Calculated properties

Task: estimate the MACE-MPA-0 (machine-learned potential) result for AlAs3GaIn2Sb in R3m.
Answer: average volume per atom 28.3 Å³/atom

Q: What does PBEsol give for LuIn2Ge in P4/mmm?
A: The average volume per atom is 21.6 Å³/atom.